First-principles data

| crystal | space group | case | functional | computed band gap [eV] |
|---|---|---|---|---|
| orthorhombic VTiSi$_{4}$ | F222 | - | DFT (PBE) | 0.0 |
| RbNaF2 | P4/mmm | (110) surface, 7.9 Å film | HSE06@PBE | 6.3 |